Crystal & System & Functional & Remark & Atomic charge of the reacting Zr atom at the transition state from Bader analysis [e] & Atomic charge of the reacting F atom at the transition state from Bader analysis [e] & Atomic charge of the reacting Si atom at the transition state from Bader analysis [e] & Atomic charge of the reacting Cl atom at the transition state from Bader analysis [e] \\
\hline
fluorinated (-111) surface of monoclinic ZrO2 with 18.0 F atoms per nm² & ligand transfer F* + SiHCl(CH3)2 → Cl* + SiHF(CH3)2, which hands Cl to a top Zr atom (originally bonded to 5 F and 3 O), 1.33 nm² cell & r²SCAN+rVV10 & the starting site has a lower form; the surface is metastable, as it has a lower form & 2.75 & -0.83 & 2.86 & -0.64 \\